Computed values

When a tantalum-on-hafnium substitution (TaHf) in HfO₂ (hafnium oxide) in #29 (total magnetic moment 2 μB for q = -1 and 1 μB for q = -2) is calculated with DD-r²SCAN (remark: one charge is never the lowest (negative U); such values missed their lab check), the vertical optical ionization energy, electron to the conduction band, initial charge state -2 is 2.76 eV and the E_em for hole capture at q = -2 (vertical, if radiative) is 4.11 eV.